According to r2SCAN+rVV10 with HSE06 band edges, the cubic LiI(100)/orthorhombic SrCaGe(100) heterointerface has a valence band offset (LiI relative to SrCaGe) of -3.18 eV and a conduction band offset (LiI relative to SrCaGe) of 0.932 eV.
According to r2SCAN+rVV10, the cubic LiZn(111)/rhombohedral Ga2O3(0001) interface has a closest atomic contact across the interface of 1.84 Å and an interfacial dipole of -1.56 eV.